* LaCaTlBr6 (#163): r2SCAN+rVV10 occupation n_6s per Tl atom 2.0, barycentre of the filled part of the Tl 6s band referenced to the valence band edge Ev -3.28 eV, occupation n_6p per Tl atom 0.8, occupation n_5d per La atom 1.6, occupation n_4f per La atom 0.2, barycentre of the filled part of the La 4f band referenced to the valence band edge Ev -1.29 eV
* In3Pd2IrY3 (#189): r²SCAN maximum ρλ over the transport axes 18.5 ×10⁻¹⁶ Ω m²
* FeCs2Te2 (#72): r2SCAN+rVV10 shifted to the HSE06 gap calculated energy difference ΔE (absorption onset minus band gap) 0.12 eV, lowest photon energy with direct absorption coefficient α_dir ≥ 10 μm⁻¹ 2.45 eV, absorption coefficient at 589 nm from direct transitions 0.00 per μm, ideal solar conversion efficiency of a 0.5 micron thick PV cell without phonon-assisted absorption 12.2 %
* Zn5TiSc4 (#123): r²SCAN net magnetization 0.00 Bohr magnetons per atom
* CdKRbH4 (#63): r²SCAN energy spacing of the two uppermost valence bands 0.58 eV
* In2K2Te3 (#12): r2SCAN+rVV10 barycentre of the filled part of the Te 5s band referenced to the valence band edge Ev -10.51 eV, occupation n_5p per Te atom 4.7, barycentre of the filled part of the Te 5p band referenced to the valence band edge Ev -1.81 eV
* SnAg2BaTe3S (#1): r2SCAN+rVV10 hole mass along an axis tilted 17° from [011] 0.28 mₑ, hole mass 12° off the bc-plane normal 0.61 mₑ, hole mass along an axis tilted 18° from [1−11] 1.1 mₑ
* Li2CeTmSe4 (P2/m): r²SCAN hole effective mass along the b axis 17 mₑ
* Au8Cu2Pt (#12): r²SCAN PDOS(EF) of platinum 5d orbitals per eV per atom of Pt 0.45, PDOS(EF) of copper 3d orbitals per eV per atom of Cu 0.10, PDOS(EF) of gold 5d orbitals per eV per atom of Au 0.094
* BiBa6Se4 (#63): r2SCAN+rVV10 volume per atom 39.4 A^3/atom
* NaPtPaS3 (Cmcm): HSE06 calculated minimum vertical gap between the valence and conduction bands 1.46 eV, calculated fundamental gap including spin–orbit effects 1.27 eV, calculated minimum direct band gap with spin-orbit coupling 1.36 eV
* TlSc3B4O12 (#155): r²SCAN occupation n_6s per Tl atom 0.9, barycentre of the filled part of the Tl 6s band referenced to the valence band edge Ev -5.29 eV, occupation n_6p per Tl atom 0.7, barycentre of the filled part of the Tl 6p band referenced to the valence band edge Ev -3.38 eV, occupation n_3d per Sc atom 1.1, barycentre of the filled part of the Sc 3d band referenced to the valence band edge Ev -3.09 eV
* YZr3F15 (C2/c): r²SCAN conduction-band density-of-states effective mass 7.7 mₑ, effective density of states for electrons at T = 300 K 5.4e+20 cm^-3, energy difference between the first and second conduction bands 0.00 eV, hole mass 19 mₑ, m*_DOS,h 15 mₑ, valence band effective density of states Nv at 300 K 1.5e+21 cm^-3
* SnPt4Sr2Si3 (#115): r²SCAN unscreened plasma frequency 4.67 eV, √⟨v_F²⟩ 6.41 ×10⁵ m/s, ρλ 14.9 ×10⁻¹⁶ Ω m², lowest Drude plasma frequency 2.84 eV, max. plasma freq. 5.36 eV, resistivity × MFP along the best axis 11.1 ×10⁻¹⁶ Ω m²
* NiRhF4 (P-1): r2SCAN+U net magnetization 0.00 Bohr magnetons per atom
* Y2PdAu (P4/mmm): r²SCAN unscreened free-electron (Drude) plasma energy 5.99 eV, lowest plasmon excitation energy 10.95 eV, plasmonic figure of merit −ε′/ε″ at 633 nm 0.48, solar absorptivity of the opaque material 38 %, T_vis of a 10 nm film 52 %, width of the hyperbolic frequency range 0.00 eV